| compound | case | method | result |
|---|---|---|---|
| product complex of the gas-phase ligand exchange MoO2(acac)2 + AlCl3 → MoO2(acac)Cl + Al(acac)Cl2 | singlet; acac: acetylacetonate | ωB97X-D3(BJ) | Mo-O distance (bond that the reaction breaks) 3.95 Å; Mo-O Mayer bond order (bond that the reaction breaks) 0.00; Al-Cl distance (bond that the reaction breaks) 4.11 Å; Al-Cl Mayer bond order (bond that the reaction breaks) 0.00; Mo-Cl distance (bond that the reaction forms) 2.29 Å; Mo-Cl Mayer bond order (bond that the reaction forms) 1.07 |
| first intermediate in the cleavage of the Mo–O bond of the MoO₃ cluster model MoO₂(OH)-OMoO₂OH by H₃PO₄ in aqueous solution | 2 further explicit waters, etchant at 1 mol/L, a path on which the metal first binds the new group; at this point: with the bond whole and a new group other than water on the metal | B3LYP-D4/C-PCM | Mo-O distance (bond to the leaving group) 1.974 Å |
| the first transition state in the aqueous cleavage of the Mo-O bond of MoO2(OH)-OMoO2OH (a cluster model of MoO3) by H3PO4 | no further explicit waters, etchant at 1 mol/L, a path on which the metal first binds the new group; at this point: Mo-O forms | B3LYP-D4/C-PCM | Mo-O distance (bond to the leaving group) 1.879 Å; magnitude of the imaginary frequency 82 cm-1; Mo-O distance (forming bond) 2.942 Å; angle between the forming bond and the bond to the leaving group 78 degrees |
| transition state of the gas-phase protolysis MoO2(acac)2 + (CH3)3CNH2 → MoO2((CH3)3CNH)(acac) + Hacac | singlet path; Hacac: acetylacetone (enol), acac: acetylacetonate | ωB97X-D3(BJ) | Mo-O distance (breaking bond) 2.30 Å; Mo-O Mayer bond order (breaking bond) 0.29; H-N distance (breaking bond) 1.61 Å; H-N Mayer bond order (breaking bond) 0.18; Mo-N distance (forming bond) 2.04 Å; Mo-N Mayer bond order (forming bond) 0.82 |